DFT results

1. bare Ru(0001), reaction Ru(tmm)(CO)3 → Ru(tmm)(CO)2* + CO* (Ru(tmm)(CO)3 = tricarbonyl(trimethylenemethane)ruthenium) at a full inhibitor layer of butylsilane (bound by SiH3(nBu) → SiC4H10* + H2; 6.3 per nm²), less one molecule per cell,, 1.57 nm² cell, gas at 10 Pa: transition-state theory on r2SCAN+rVV10 (remark: not checked against measurements; a higher saddle may lie on the way; a spectator ligand has slipped on or left its metal; from a constrained structure, not a true saddle; other bonds change too; the inhibitors move aside, over an unknown barrier; the product can fall back, so it assumes a further step that takes 1 s; the reference layer relaxed to a lower form; with estimated vibrations) log10 of net reaction events per site per second at 150 °C, disregarding competing reactions -36.9, log10 of net reaction events per site per second at 250 °C, disregarding competing reactions -32.6, log10 of net reaction events per site per second at 350 °C, disregarding competing reactions -29.6
2. amorphous HfO2 with 6.7 OH per nm², reaction O-H* + Hf(NMe2)4 → O-Hf(NMe2)3* + HNMe2 (Hf(NMe2)4 = tetrakis(dimethylamido)hafnium) at a full inhibitor layer of butyl(dimethylamino)dimethylsilane (bound by SiMe2(nBu)(NMe2) + H* → SiC6H15* + C2H7N; 2.5 per nm²), 1.19 nm² cell, gas at 10 Pa: transition-state theory on ωB97M-V//r2SCAN+rVV10 (remark: not checked against measurements; a surface atom is drawn up, over an unknown barrier; an unconfirmed saddle; one patch of a glass that a learned potential made; the separated products may be too high; with estimated vibrations) log10 of net reaction events per site per second at 150 °C, disregarding competing reactions -27.8, log10 of net reaction events per site per second at 250 °C, disregarding competing reactions -23.5, log10 of net reaction events per site per second at 350 °C, disregarding competing reactions -20.6
3. clean (110) facet of W, reaction C6H18NSi2* → CH2* + C5H16NSi2* at a full inhibitor layer of hexamethyldisilazane (bound by SiMe3(NHSiMe3) → Si2C6H18N* + ½ H2; 2.0 per nm²), 1.48 nm² cell: transition-state theory on rev-vdW-DF2//r2SCAN+rVV10 (remark: r2SCAN+rVV10 missed its lab check on layers' densities and losses; faster ways of decomposing weren't searched; some of the layer's molecules broke further as it was packed; the product can fall back, so it assumes a further step that takes 1 s; the products may lie far above their lowest places; with estimated vibrations) log10 of net reaction events per site per second at 150 °C, disregarding competing reactions 1.5, log10 of net reaction events per site per second at 250 °C, disregarding competing reactions 1.1, log10 of net reaction events per site per second at 350 °C, disregarding competing reactions 0.8, log10 of net reaction events per site per second at 450 °C, disregarding competing reactions 0.5
4. bare TiN(100) surface, reaction Ru(cymene)(chd) → Ru(chd)* + cymene* (Ru(cymene)(chd) = (1,3-cyclohexadiene)(p-cymene)ruthenium) at a full inhibitor layer of aniline (bound by aniline → C6H6N* + ½ H2; 4.5 per nm²), less one molecule per cell,, 1.78 nm² cell, gas at 10 Pa: transition-state theory on r2SCAN+rVV10 (remark: not checked against measurements; from a constrained structure, not a true saddle; its electronic state is in doubt; the final products' energy is unknown; the inhibitors move aside, over an unknown barrier; with estimated vibrations) log10 of net reaction events per site per second at 150 °C, disregarding competing reactions -55.9, log10 of net reaction events per site per second at 250 °C, disregarding competing reactions -45.7, log10 of net reaction events per site per second at 350 °C, disregarding competing reactions -38.8